Computed values

At the ωB97M-V//ωB97X-D3(BJ) level, gaseous 2-C5F8 (name: octafluoro-2-pentyne) shows a vertical ionisation energy (VIE) of 12.33 eV, an adiabatic IE of 11.67 eV and an adiabatic electron affinity (EA_a) of 1.05 eV.